First-principles data

Calculations on one He atom in non-crystalline As$_{2}$Se$_{3}$ (at the migration bottleneck of one glass model, centred 2.15 Å from the nearest atom before gas insertion, tightest contact 2.62 Å from guest He to host Se) with r²SCAN+rVV10 (remark: a learned potential made the glass; the top is approximate, as no saddle converged) yield a length of the hop over the barrier of 5.3 Å, a largest net move of an atom of the glass in the hop over the barrier of 0.7 Å, a barrier of that single hop from its shallower side (at coarser settings) of 0.21 eV and a barrier of that single hop from its deeper side (at coarser settings) of 0.39 eV.
Calculations on one H2 molecule in non-crystalline CaMgSi$_{2}$O$_{6}$ (at one cell's bottleneck, in a ring of 2 Ca, 1 Mg, 4 Si and 7 O atoms, centred 1.47 Å from the nearest atom of the undisturbed glass, closest contact H to O 1.75 Å) with r²SCAN+rVV10 (remark: a learned potential made the glass; bonds of the glass change) yield a length of the hop over the barrier of 5.3 Å, a largest net move of an atom of the glass in the hop over the barrier of 0.1 Å, a barrier of that single hop from its shallower side (at coarser settings) of 0.85 eV and a barrier of that single hop from its deeper side (at coarser settings) of 1.15 eV.